Calculations on AlGaInP3 in P3m1, #156 with MS2 yield a hole mass (harmonic mean over directions) of 0.287 m_e.

With DFT (PBEsol), we obtain for LiHfRhSn in F-43m a hole mass (harmonic mean over directions) of 0.619 m_e, a shear modulus (Hill average) of 74.91 GPa, a Young's modulus (Hill average) of 191.1 GPa, an elastic constant C11 of 206.7 GPa and an elastic constant C12 of 109.3 GPa.

With r2SCAN+SOC, we obtain for AgYSr2Te4 in P2/m, #10 a hole mass (harmonic mean over directions) of 0.456 m_e.

With mTASK, we obtain for In3GaSb4 in P-4m2 (remark: doubtful: the gap is so narrow that the bands may be inverted) a hole mass (harmonic mean over directions) of 0.041 m_e.